Simulation summary

Task: estimate the OFR2 result for the point defect Zr(Hf) in HfVCo4 (space group F-43m, #216) (1 in 4) (remark: doubtful).
Answer: cell spin magnetic moment 21.18 μ_B